Simulation summary

La substituting for Y in CaYSn2 [P4/mmm] (25% La) was studied in r²SCAN, where its electronic DOS in a window of about ±0.4 eV centered on the Fermi energy equals 0.550 states/eV per atom.
Hf substituting for Nb (8-fold site) in TaNb6Ru7 [P-1] (1 in 12) was studied in HSEsol, where its electronic DOS in a window of about ±0.4 eV centered on the Fermi energy equals 0.273 states/eV per atom.
FeRhNi2 [P4/mmm] was studied in r²SCAN, where its electronic DOS in a window of about ±0.4 eV centered on the Fermi energy equals 0.607 states/eV per atom, its spin polarization ratio near the Fermi energy equals -32.57 %, its G_Hill equals 103.9 GPa, its Young's modulus (Voigt–Reuss–Hill average) equals 269.0 GPa, its C11 equals 295.1 GPa and its C12 equals 197.4 GPa.
Carbon replacing silicon in Ti5Si3 [P63/mcm] (5.56% C) was studied in GGA-PBEsol, where its electronic DOS in a window of about ±0.4 eV centered on the Fermi energy equals 0.695 states/eV per atom.
Within GGA-PBEsol, neutral antisite zinc on the lanthanum sublattice in ordered LaZn2Ga0.5Al1.5 [P-4m2] (30-atom cell) is found to have an electronic DOS in a window of about ±0.4 eV centered on the Fermi energy of 0.337 states/eV per atom.
Sc2FeAg [P4/mmm] was studied in OFR2, where its electronic DOS in a window of about ±0.4 eV centered on the Fermi energy equals 0.541 states/eV per atom.
Within optB88-vdW, Lu substituting for La in LaGa2Al2 [I4/mmm] (1 in 9) is found to have an electronic DOS in a window of about ±0.4 eV centered on the Fermi energy of 0.420 states/eV per atom.
Within HSE, In substituting for Zn (next to 4 Ag, 2 Al and 6 Zn) in Ag2Zn5Al [I4/mmm] (1 in 20) is found to have an electronic DOS in a window of about ±0.4 eV centered on the Fermi energy of 0.265 states/eV per atom.
Within mBEEF, Ti8CN3 [P-4m2] is found to have an electronic DOS in a window of about ±0.4 eV centered on the Fermi energy of 0.498 states/eV per atom.
Germanium replacing gallium in TaCuGa2 [P4/mmm] (1 in 16) was studied in GGA-PBEsol, where its electronic DOS in a window of about ±0.4 eV centered on the Fermi energy equals 0.272 states/eV per atom.
Within LDA, cadmium replacing palladium in CsCl-type PdIn (1 in 16) is found to have an electronic DOS in a window of about ±0.4 eV centered on the Fermi energy of 0.341 states/eV per atom.
Within r2SCAN+SOC, Zr substituting for Sc in ScRhAu2 [P4/mmm] (1 in 8) is found to have an electronic DOS in a window of about ±0.4 eV centered on the Fermi energy of 0.233 states/eV per atom.
Within r2SCAN+rVV10, zinc replacing nickel (site 2 of 3) in Sr2Ni4Ga3Sn [C222] (1 in 12) is found to have an electronic DOS in a window of about ±0.4 eV centered on the Fermi energy of 0.566 states/eV per atom.
Within HISS, a neutral Al-on-Ag antisite (site 3 of 4) in Ag4Al7 [P1] (33-atom cell) is found to have an electronic DOS in a window of about ±0.4 eV centered on the Fermi energy of 0.255 states/eV per atom.
Within r²SCAN, antimony replacing iridium in NiAs-type IrSn (5.56% Sb) is found to have an electronic DOS in a window of about ±0.4 eV centered on the Fermi energy of 0.413 states/eV per atom.
Within GGA-PBEsol, neutral antisite yttrium on the lanthanum sublattice in LaYCo2 [Amm2] (28-atom cell) is found to have an electronic DOS in a window of about ±0.4 eV centered on the Fermi energy of 1.187 states/eV per atom.
Within r2SCAN+rVV10, Sr5In3 [Fmmm] is found to have an electronic DOS in a window of about ±0.4 eV centered on the Fermi energy of 0.980 states/eV per atom.
Within r2SCAN+SOC, neutral antisite copper on the gold sublattice (next to 1 Cu, 1 Ni and 6 Sn) in Ni2Au3CuSn6 [P-3m1] (36-atom cell) is found to have an electronic DOS in a window of about ±0.4 eV centered on the Fermi energy of 0.384 states/eV per atom.
Within GGA-PBEsol, a neutral cerium monovacancy in Ce2InGe2 [P4/mbm] (30-atom cell) is found to have an electronic DOS in a window of about ±0.4 eV centered on the Fermi energy of 3.150 states/eV per atom, a spin polarization ratio near the Fermi energy of 47.85 % and a largest atomic spin magnetic moment of 0.569 μ_B.
Within r²SCAN, manganese replacing iron in Zr3FeSi3 [C2/m] (1 in 6) is found to have an electronic DOS in a window of about ±0.4 eV centered on the Fermi energy of 0.489 states/eV per atom.
Within GGA-PBEsol, palladium replacing hafnium in Hf2S [P63/mmc] (2.08% Pd) is found to have an electronic DOS in a window of about ±0.4 eV centered on the Fermi energy of 0.462 states/eV per atom.
SrRh6As4 [P-6m2] was studied in GGA-PBEsol, where its electronic DOS in a window of about ±0.4 eV centered on the Fermi energy equals 0.470 states/eV per atom.
A neutral tin monovacancy (site 2 of 3) in Ca2RhIr3Sn4 [P-4m2] (30-atom cell) was studied in r2SCAN+SOC, where its electronic DOS in a window of about ±0.4 eV centered on the Fermi energy equals 0.463 states/eV per atom.
Within HSE, a neutral Ge vacancy in YRhGe [Pnma] (24-atom cell) is found to have an electronic DOS in a window of about ±0.4 eV centered on the Fermi energy of 0.416 states/eV per atom.
Within GGA-PBEsol, strontium replacing barium in Ba2Mg6In [C2/m] (1 in 8) is found to have an electronic DOS in a window of about ±0.4 eV centered on the Fermi energy of 0.626 states/eV per atom.
A neutral germanium monovacancy in Y2Zn3Ge [Fmmm] (36-atom cell) was studied in r²SCAN, where its electronic DOS in a window of about ±0.4 eV centered on the Fermi energy equals 0.533 states/eV per atom.
Within LDA, beryllium replacing cobalt in delafossite PdCoO2 (1 in 7) is found to have an electronic DOS in a window of about ±0.4 eV centered on the Fermi energy of 0.584 states/eV per atom.
ordered Zr0.5Ti0.5IrCoZn [P-4m2] was studied in vdW-DF2, where its electronic DOS in a window of about ±0.4 eV centered on the Fermi energy equals 0.405 states/eV per atom.
Gold replacing palladium (site 2 of 3) in Ba2Pd4InSn3 [C222] (1 in 12) was studied in v2-sregTM, where its electronic DOS in a window of about ±0.4 eV centered on the Fermi energy equals 0.585 states/eV per atom.
Within HISS, Sr3Rh2Zn [R-3c] is found to have an electronic DOS in a window of about ±0.4 eV centered on the Fermi energy of 0.332 states/eV per atom.
Within r²SCAN, Mg4LaGa3 [P4/mmm] is found to have an electronic DOS in a window of about ±0.4 eV centered on the Fermi energy of 0.322 states/eV per atom.
Thallium replacing indium (4-fold site) in MgSnIn4S8 [R3m] (1 in 8) was studied in r2SCAN+D3(BJ)-ATM+SOC, where its electronic DOS in a window of about ±0.4 eV centered on the Fermi energy equals 0.104 states/eV per atom.